PBE+D3(BJ) run on VSnS3Se [P3m1] finished: density of states within about 0.2 eV of the Fermi level = 0.407 states/eV per atom, spin polarisation near the Fermi level = 73.57 %, largest spin moment on one atom = 1.183 μB
DFT-PBE run on ytterbium titanium tungsten oxide (YbTiWO6) [P4mm] finished: density of states within about 0.2 eV of the Fermi level = 0.744 states/eV per atom